With DD-PBE0 on HSE06 geometries, we obtain for V<sub>P</sub>-S<sub>P</sub> in ZB indium(III) phosphide (charge +1, spin 1/2, about C1 symmetry, nucleus: In with 4 P at 2.55 to 2.56 Å, 4.23 Å from the atom with the most spin) (remark: this charge is never the stable one; the isotropic part lacks core polarization) an indium-115 isotropic HFC constant of 124 MHz and an axial component of the ¹¹⁵In hyperfine tensor, (A∥ − a<sub>iso</sub>)/2 of 6.85 MHz.
With DD-PBE0 on HSE06 geometries, we obtain for N<sub>O</sub>-Al<sub>In</sub> in cubic indium sesquioxide (charge +2, spin 1/2, on the In site with 6 O at a mean 2.19 Å, about C1 symmetry, nucleus: In with 6 O at 2.10 to 2.28 Å, 3.18 Å from the atom with the most spin) (remark: the isotropic part lacks core polarization) an indium-115 isotropic HFC constant of 45.7 MHz and an axial component of the ¹¹⁵In hyperfine tensor, (A∥ − a<sub>iso</sub>)/2 of 4.56 MHz.